First-principles data

Q: What does PBE give for Ti2Ni2GeSi (P21/m) (remark: doubtful: the average over energy may be far from the value at the Fermi level itself, and can even change the other way)?
A: The density of states within about 0.4 eV of the Fermi level is 0.574 states/eV per atom.

Q: What does LAK give for ordered Sn<sub>0.25</sub>Si<sub>0.25</sub>Ge<sub>0.5</sub> (Pm, No. 6)?
A: The density of states within about 0.4 eV of the Fermi level is 0.028 states/eV per atom.

Task: estimate the AM05 result for neutral Ge on the C site (site 3 of 4) in ordered SnSi<sub>1.5</sub>Ge<sub>0.5</sub>C<sub>2</sub> (Cm, No. 8) (periodic cell with 30 atoms).
Answer: density of states within about 0.4 eV of the Fermi level 0.100 states/eV per atom

Q: What does PBE give for Pd<sub>4</sub>AuAgSn<sub>4</sub> (Pm, No. 6)?
A: The density of states within about 0.4 eV of the Fermi level is 0.337 states/eV per atom.

Task: estimate the r2SCAN result for a Zn substitutional in fcc ruthenium (sublattice concentration 1/27).
Answer: density of states within about 0.4 eV of the Fermi level 0.970 states/eV per atom

Experiment gives unstrained FeTe (P4/nmm) an ordered moment of 2 μB (for Fe, approximate value, slight excess Fe, neutron diffraction).
Task: estimate the rev-vdW-DF2 result for FeTe (iron telluride) (Cmme, No. 67) ((001) biaxial strain, ε<sub>∥</sub> = -2.4%).
Answer: density of states within about 0.4 eV of the Fermi level 0.839 states/eV per atom and largest spin moment on one atom 1.728 μB

Q: What does PBEsol give for Au<sub>5</sub>Sn (R32, No. 155)?
A: The density of states within about 0.4 eV of the Fermi level is 0.288 states/eV per atom.

Q: What does RPBE give for MgSi (P-1)?
A: The density of states within about 0.4 eV of the Fermi level is 0.288 states/eV per atom.

Q: What does WC give for the neutral O vacancy in InLiO (Cmmm, No. 65) (24-atom supercell, -0.8% in-plane biaxial strain, (110)-oriented in the ordered crystal's frame)?
A: The density of states within about 0.4 eV of the Fermi level is 0.167 states/eV per atom.

Q: What does PBEsol give for Ti substituting for Zr (site 3 of 3) in Zr<sub>5</sub>Al<sub>2</sub>C<sub>3</sub> (C2/m, No. 12) (sublattice concentration 1/15)?
A: The density of states within about 0.4 eV of the Fermi level is 0.357 states/eV per atom.

Q: What does LDA give for Ca2Pb3Sn3 (P-4m2) (remark: doubtful)?
A: The density of states within about 0.4 eV of the Fermi level is 0.474 states/eV per atom.

Task: estimate the r2SCAN result for Fe substituting for Ni (site 2 of 2) in Ni<sub>4</sub>AgZn<sub>5</sub> (P4/mmm, No. 123) (doped with 25% iron).
Answer: density of states within about 0.4 eV of the Fermi level 0.397 states/eV per atom, spin polarisation near the Fermi level -15.24 %, net spin moment of the cell 2.46 μB and largest spin moment on one atom 2.971 μB

Q: What does PBE give for a neutral Se interstitial in TiSe (Pnma) (32-atom cell)?
A: The density of states within about 0.4 eV of the Fermi level is 0.667 states/eV per atom.

Q: What does PBE+D3(BJ) give for a neutral O interstitial in ZrCl<sub>3</sub> (zirconium trichloride) (P6<sub>3</sub>/mcm, No. 193) (periodic cell with 24 atoms) (remark: doubtful: the average over energy may be far from the value at the Fermi level itself, and can even change the other way)?
A: The density of states within about 0.4 eV of the Fermi level is 0.108 states/eV per atom.

Task: estimate the r2SCAN result for a neutral C interstitial in TiNbAlC (P-3m1) (32-atom cell).
Answer: density of states within about 0.4 eV of the Fermi level 0.357 states/eV per atom

Q: What does PBE give for Fe8PbSbAs2 (I4mm)?
A: The density of states within about 0.4 eV of the Fermi level is 0.869 states/eV per atom, the spin polarisation near the Fermi level is -23.95 % and the largest spin moment on one atom is 2.493 μB.

Task: estimate the PBEsol result for Pt<sub>2</sub>Ge (P31m, No. 157).
Answer: density of states within about 0.4 eV of the Fermi level 0.224 states/eV per atom

Task: estimate the PBE result for Al substituting for Si (site 3 of 4) in HfTiSi4 (Amm2) (5% Al).
Answer: density of states within about 0.4 eV of the Fermi level 0.272 states/eV per atom

Q: What does optB88-vdW give for Cu substituting for Si (next to 3 Ni and 6 Pd) in PdNiSi (P31m, No. 157) (sublattice concentration 1/9)?
A: The density of states within about 0.4 eV of the Fermi level is 0.362 states/eV per atom.

Q: What does PBEsol+SOC give for Y substituting for Hf (next to 4 C and 2 N) in Hf<sub>4</sub>C<sub>3</sub>N (Pm-3m, No. 221) (doped with 25% yttrium)?
A: The density of states within about 0.4 eV of the Fermi level is 0.144 states/eV per atom.

Q: What does PBEsol give for neutral Fe on the Co site in α′-CoFe (periodic cell with 32 atoms) (remark: doubtful)?
A: The density of states within about 0.4 eV of the Fermi level is 0.711 states/eV per atom and the spin polarisation near the Fermi level is -50.34 %.

Q: What does PBE give for a Ta substitutional in fcc titanium (sublattice concentration 1/27)?
A: The density of states within about 0.4 eV of the Fermi level is 1.689 states/eV per atom.

Task: estimate the TPSS result for W3Mo4 (R3m) (remark: doubtful).
Answer: density of states within about 0.4 eV of the Fermi level 0.558 states/eV per atom

Task: estimate the PBEsol result for Nb<sub>6</sub>InPb (Pm-3, No. 200).
Answer: density of states within about 0.4 eV of the Fermi level 1.256 states/eV per atom, highest zone-centre vibration of the computed cell 198.9 cm⁻¹ and energy of mixing from Nb3Pb and Nb3In in the Pm-3n structure 2.271 meV/atom